Crystal & Space group & Functional & Volume [Å^3/atom] \\
\hline
cubic ReEuCaH₆ & F-43m & r2SCAN & 11.1 \\